Computed values

When AgAuC2N2S2 (space group Cc) is calculated with HSEsol (remark: doubtful: it includes the strain energy of another functional's geometry), the E_mix (ref. AgCNS and AuCNS, both C2/c) is 2.721 meV atom⁻¹.